Crystal; Space group; System; Functional; Lowest optical phonon at the zone centre (negative if imaginary) [cm⁻¹]
α-Sn; Fd-3m; -0.8% uniaxial strain along [001]; PET-OMAD-S (machine-learned potential); 183.2